formula & system & functional & remark & transition level above valence band of In0.5Ga0.5As (0/-1) [eV] & transition level below conduction band of In0.5Ga0.5As (0/-1) [eV] & transition level above valence band of amorphous Al2O3 (0/-1) [eV] & transition level below conduction band of amorphous Al2O3 (0/-1) [eV] \\
\hline
Al$_2$O$_3$/In$_{0.5}$Ga$_{0.5}$As(110) interface with a nearby indium vacancy & 2.6 Å into In$_{0.5}$Ga$_{0.5}$As from interface 2, lower (110) face of In$_{0.5}$Ga$_{0.5}$As against Al$_2$O$_3$, site bonded to 4 As & DFT-HSE06 & one site in one model; one charge is only metastable; includes a wider rearrangement of the stack; the defect moves or rebonds away from this site; not converged with the cell's size; an unsure charge correction; this method missed its lab check & -1.32 & 1.84 & 1.98 & 3.46 \\